When Tl3La2PuTe6 (C2/m) is calculated with r²SCAN+rVV10, the hole effective mass at 4° from the c* axis is 0.36 m_e, the hole effective mass along the b axis is 0.50 m_e and the hole effective mass at 4° from the a axis is 0.52 m_e.
We ran DFT (r2SCAN) on LaP2 (Cc) and found that its effective mass of holes at 8° to the c-axis is 0.70 m_e, its hole effective mass along the b axis is 0.97 m_e and its hole effective mass at 8° from the a* axis is 1.2 m_e.
We ran r²SCAN+rVV10 on C10H15N9Zn (P-1) and found that its effective mass of holes at an angle of 13° to [1−10] is 9.4 m_e, its effective mass of holes at an angle of 7° to [111] is 19 m_e and its effective mass of holes at an angle of 7° to [11−1] is 30 m_e.
When BaSiTe3 (P-1) is calculated with r²SCAN+rVV10, the effective mass of holes at 17° to the b-axis is 0.32 m_e, the effective mass of holes at an angle of 17° to [1−11] is 1.1 m_e and the effective mass of holes at an angle of 16° to [10−1] is 4.8 m_e.
We ran r²SCAN+U+rVV10 on NaPbVCl6 (P312) and found that its mh* (ab plane) is 8.4 m_e and its mh* (∥ c) is 19 m_e.
When HgMn4Cl8 (C2/m) is calculated with r²SCAN+U, the hole effective mass along the b axis is 0.47 m_e.
When KPaO2Se (P4mm) is calculated with DFT (r2SCAN), the mh* (ab plane) is 1.0 m_e and the mh* (∥ c) is 2.1 m_e.
We ran DFT (r2SCAN) on Zn3TeO6 (R3) and found that its mh* (ab plane) is 2.8 m_e and its mh* (∥ c) is 6.9 m_e.
When C13H12O4 (P21) is calculated with r²SCAN+rVV10, the hole effective mass along the b axis is 1.5 m_e.
When Cs3In2F9 (P-3m1) is calculated with DFT (r2SCAN), the mh* (ab plane) is 9.4 m_e and the mh* (∥ c) is 20 m_e.
We ran r²SCAN+rVV10 on Fr3AuCl2 (Immm) and found that its hole effective mass along the b axis is 0.40 m_e and its hole effective mass along the a axis is 2.5 m_e.
We ran DFT (r2SCAN) on BiSnSbO6 (P-31c) and found that its mh* (ab plane) is 0.79 m_e and its mh* (∥ c) is 0.56 m_e.
We ran r²SCAN+rVV10 on PuH2Br6 (C2/c) and found that its hole effective mass along the b axis is 7.1 m_e, its hole effective mass at 6° from the a axis is 7.7 m_e and its hole effective mass at 6° from the c* axis is 17 m_e.
When ZnV2O6 (Amm2) is calculated with DFT (r2SCAN), the hole effective mass along the a axis is 1.4 m_e and the hole effective mass along the b axis is 2.8 m_e.
When Ba4Ir3NbO12 (R-3m) is calculated with DFT (r2SCAN), the mh* (ab plane) is 2.2 m_e and the mh* (∥ c) is 2.6 m_e.
We ran r²SCAN+U on Rb3Ni2PaO6 (C2/m) and found that its hole effective mass at 3° from the a* axis is 3.0 m_e, its hole effective mass along the b axis is 3.5 m_e and its effective mass of holes at 3° to the c-axis is 7.0 m_e.
When Np(OH)2Cl (P21/m) is calculated with DFT (r2SCAN), the hole effective mass at 6° from the a axis is 48 m_e.
When C12H16Cl2O3S (P-1) is calculated with r²SCAN+rVV10, the hole effective mass at 3° from the a axis is 6.8 m_e and the effective mass of holes at 17° to the b-axis is 27 m_e.
When TmSI (Pmmn) is calculated with r²SCAN+rVV10, the hole effective mass along the a axis is 0.51 m_e, the mh* (∥ c) is 0.86 m_e and the hole effective mass along the b axis is 1.2 m_e.
When Cs3SiF7 (P4/mbm) is calculated with DFT (r2SCAN), the mh* (ab plane) is 1.9 m_e.
We ran r²SCAN+U on CaMnO2 (P21/m) and found that its [101] hole mass is 0.82 m_e and its hole effective mass along the b axis is 7.6 m_e.
When Hg2CdF6 (P42/mnm) is calculated with DFT (r2SCAN), the mh* (ab plane) is 2.4 m_e and the mh* (∥ c) is 2.5 m_e.
When CsErSiS4 (P212121) is calculated with r²SCAN+rVV10, the hole effective mass along the b axis is 1.0 m_e and the hole effective mass along the a axis is 2.8 m_e.
When Na3Ho2ScTe6 (C2/m) is calculated with r²SCAN+rVV10, the hole effective mass along the a axis is 0.34 m_e, the hole effective mass along the b axis is 0.34 m_e and the hole effective mass mh* normal to the (001) plane is 2.6 m_e.